* gaseous SbH2(NMe2), name: (dimethylamido)dihydridoantimony: binary-encounter-Bethe (BEB) theory on Hartree-Fock orbitals with an ωB97M-V threshold (remark: this method missed its lab check) maximum total electron-impact ionization cross section 13.2 Å²